When a nearest-neighbor La_{Hf}–W_{Hf} pair in HZO (HfZrO4) (Pc) (polar orthorhombic phase, Hf and Zr in alternate (001) planes, charge -1, spin 1, about C1 symmetry, nucleus: La with 8 O at 2.23 to 2.92 Å, part of the defect, 3.68 Å from the atom with the most spin) is calculated with r²SCAN on HSE06 geometries, the net spin on the atom (in its Voronoi cell) is 0.005 electrons. When a Zn atom (bonded to 5 O; to 4 O without the defect; 3.82 Å from the defect) at an O vacancy holding one H (charge -1; as H on metal; the missing O was bonded to 2 In and 2 Zn; nearest metals Zn at 1.8 Å, Zn at 2.0 Å, In at 2.1 Å, In at 2.6 Å and Zn at 3.8 Å) in amorphous InGaZnO4 is calculated with HSE06 on r²SCAN geometries (remark: such values missed their lab check; a learned potential made the glass; it may ionize in a larger cell; metals trap two of the electrons, and in HSE06 such forms are almost never as stable as charge +1), the quadrupole coupling C_Q of ⁶⁷Zn is -14.2 MHz. When the band of the skeletal bend at N bonded to two C, Hf and Si (one mode per cell) at the reacting site after the step Hf-O-H* + SiH(NMe2)3 → Hf-O-SiH(NMe2)2* + HNMe2 (earlier: HfCl4 binds at O-H and loses Cl as HCl, then H2O replaces the grafted group's Cl with OH, releasing HCl (three times)) on hydroxylated (101) face of α-cristobalite SiO2 with 4.9 OH nm⁻² present as single silanols (lateral cell size 1.6 nm²) is calculated with r²SCAN+rVV10 (remark: not checked against measurements; the product may have lower forms), the infrared intensity (per cell, field normal to the surface) is 1.6 km/mol. When the reaction Ir(hfac)(CO)2* → Ir(hfac)(CO)* + CO* on Ir(111) precovered with 15.5 Zn per nm² (1.61 nm² cell, hfac: hexafluoroacetylacetonate) is calculated with RPBE//rev-vdW-DF2, the energy of the transition state relative to the gas-phase reactant is 2.58 eV. When MoF6 over fluorinated rutile SnO2(110) bearing F at 4.7 nm⁻² in terminal and 4.7 nm⁻² in bridging sites (undissociated, 0.78 molecules/nm²) is calculated with r²SCAN+rVV10, the deformation energy of the surface is 0.01 eV, the deformation energy of the adsorbate is 0.01 eV, the interaction energy of the deformed adsorbate and surface is -0.41 eV and the nonlocal dispersion term of the adsorption energy is -0.26 eV. When Nb on Hf's site next to a vacancy of O in monoclinic HfO2 (P21/c) (charge 0, spin 1/2, on the O site with 4 Hf at a mean 2.20 Å, about C1 symmetry, nucleus: Hf with 7 O at 2.04 to 2.24 Å, 3.4 Å from the atom with the most spin) is calculated with DD-PBE0 on HSE06 geometries, the net spin on the atom (in its Voronoi cell) is 0.005 electrons. When the product complex (PC) for the silylation HfI4(g) + Si2Cl6(g) → Hf(SiCl3)I3(g) + SiCl3I(g) (spin-zero state) is calculated with PBE0-D3(BJ)//ωB97X-D3(BJ) (remark: not checked against measurements), the enthalpy at 298 K relative to the separated reactants is 76.3 kJ/mol. We ran r²SCAN+rVV10 on the reaction Si-O + HF → Si-F + H-O of one molecule with one Si-O bond in amorphous Y2Si2O7 (at one 1.64 Å bond picked for a low transition state, with the attacked Si bonded to 4 O, and the leaving O to 1 Si and 2 Y at angles of 106° and 147° to the bond) (remark: this method missed its lab check on reaction energies; a learned potential made the glass; other bonds change too; the search is unsure in glasses with a metal; the molecule splits at another bond first) and found that its free energy of reaction (each gas at 1 bar, 25 °C) is -0.05 eV, its free energy of reaction (each gas at 1 bar, 400 °C) is 0.53 eV and its free energy of reaction (each gas at 1 bar, 900 °C) is 1.28 eV. We ran RPBE on rescaled r²SCAN geometries on P bound to the Ru vacancy in Ru2Al3 (I4/mmm) (P coordination: 4 Ru + 5 Al, one Al shifted from Al site to Ru site, includes vacancy creation, reference states: gaseous P2 for P, pure element for removed Ru) (remark: not checked against measurements) and found that its solution energy (without zero-point energy) is 0.11 eV and its solution energy (with zero-point energy from r2SCAN) is 0.15 eV. When a nearest-neighbor V_{O}–H_{i} pair in A-lanthana (charge -3, spin 1, on the O site with 4 La at a mean 2.39 Å, about C3v symmetry, nucleus: La with 7 O at 2.37 to 2.79 Å, 3.87 Å from the atom with the most spin, mean of 3 alike) is calculated with HSE (remark: not fully relaxed), the net spin on the atom (in its Voronoi cell) is 0.041 electrons, the net p spin on the atom (in its PAW sphere) is 0.002 electrons, the net d spin on the atom (in its PAW sphere) is 0.017 electrons and the net f spin on the atom (in its PAW sphere) is 0.004 electrons. We ran r²SCAN on vacancy-assisted antimony migration in tungsten carbide (WC) (P-6m2) (W-site substitutional–vacancy pair, vacancy also on the W site) (remark: not checked against measurements; activation energies built on it missed their lab check) and found that its migration barrier (within the (001) plane) is 4.06 eV, its upper bound on the migration barrier (in all three dimensions) is 4.19 eV and its top of the highest hop in which the guest moves (above the lowest guest-vacancy pair) is 1.00 eV. When a single Mn adatom on monolayer MoSe2 is calculated with transition-state theory on r²SCAN+rVV10 (remark: this method missed its lab check on barriers), the rate per path of hopping in the easiest direction (25 °C) is 9.4e+08 s⁻¹, the rate per path of hopping in the easiest direction (100 °C) is 5e+09 s⁻¹, the rate per path of hopping in the easiest direction (250 °C) is 3.4e+10 s⁻¹ and the rate per path of hopping in the easiest direction (400 °C) is 1e+11 s⁻¹. We ran HSE06 on r²SCAN geometries on an O atom (bonded to 2 In and 3 Zn; to 2 In and 2 Zn without the defect; 3.15 Å from the defect) at an O vacancy (charge +2; the missing O was bonded to 2 In and 2 Zn; nearest metals In at 2.1 Å, In at 2.2 Å, Zn at 2.4 Å, Zn at 2.7 Å and Zn at 3.3 Å) in a-InZnO (In:Zn = 1:1) (remark: such values missed their lab check; a learned potential made the glass) and found that its quadrupole coupling C_Q of ¹⁷O is 3.89 MHz. We ran harmonic transition-state theory on RPBE//rev-vdW-DF2 on the reaction HCHO* → CH2* + O* on Rh(111) precovered with 1.9 (EtCp) per nm² (1.57 nm² cell) and found that its log10 of the forward rate constant in s⁻¹ (200 °C) is 6.0, its log10 of the forward rate constant in s⁻¹ (300 °C) is 7.2, its log10 of the forward rate constant in s⁻¹ (400 °C) is 8.1 and its log10 of the backward rate constant in s⁻¹ (300 °C, per site at unit coverages) is 0.0. When a single In adatom at an A step (with a square microfacet) of Cu(111) is calculated with transition-state theory on PBEsol with r²SCAN+rVV10's prefactor (remark: the same calculation in r2SCAN+rVV10 missed its lab check on barriers; only a scale, as the barrier is under 3 kT), the rate per path of hopping on the terrace (25 °C) is 2.5e+11 s⁻¹, the rate per path of hopping on the terrace (100 °C) is 3.2e+11 s⁻¹, the rate per path of hopping on the terrace (250 °C) is 4.3e+11 s⁻¹ and the rate per path of hopping on the terrace (400 °C) is 5e+11 s⁻¹. When a surface Ni atom (bonded to 4 Si, and to Br and Ti of the adsorbate; 0.3 Å above the adsorbate-free surface's top heavy atom; one of 2 alike) beside reacted TiBr4 (split into Br3Ti (on Ni and Si) and Br (on Si)) on bare NiSi(010), in the setting Pnma, whose b is the shortest axis (coverage 0.89 per nm²) is calculated with r²SCAN on r²SCAN+rVV10 geometries (remark: the thin slab distorts; the surface is metastable, as it has a lower form; other products may be lower), the Bader charge of Ni (ground state) is -0.35 e, the Bader charge of Ni (with the core hole, counting its charge) is 0.03 e and the range of the initial-state Ni 2p3/2 shifts over the like atoms (highest less lowest) is 0.21 eV.